First-principles data

[r2SCAN] monoclinic Zn₇Au₅ (C2/m, #12): absorption of a small sphere in water (400 to 700 nm) = 15 μm²/μm³, absorption of a small sphere in water (700 to 1350 nm) = 2.3 μm²/μm³
[r²SCAN+rVV10] monoclinic AgSb₂Se₄ (C2/m, #12): absorption of a small sphere in water (400 to 700 nm) = 6.2 μm²/μm³, absorption of a small sphere in water (700 to 1350 nm) = 2.7 μm²/μm³